At the r2SCAN level, CuMnTeS (space group R3m) shows an atomic volume of 23.1 Å3/atom. At the r2SCAN level, monoclinic Ba2PaPuO6 (space group P21/c, no. 14) shows an atomic volume of 17.4 Å3/atom. According to r2SCAN, CaMg2Pd4Sn (space group R-3m) has an atomic volume of 17.6 Å3/atom. At the r²SCAN+U level, Tl2U3NpO12 (space group R-3m) shows an atomic volume of 20.1 Å3/atom. At the r²SCAN+rVV10 level, Rb3Sm2ErS6 (space group C2/m) shows an atomic volume of 27.6 Å3/atom. According to r2SCAN, tetragonal Y2Pd4ZnGa3 (space group P-4m2, no. 115) has an atomic volume of 18.2 Å3/atom. At the r2SCAN level, tetragonal Y4HfAs5 (space group I4/m, no. 87) shows an atomic volume of 23.4 Å3/atom. At the r2SCAN level, hexagonal Ca3MnN3 (space group P63/m, no. 176) shows an atomic volume of 15.9 Å3/atom.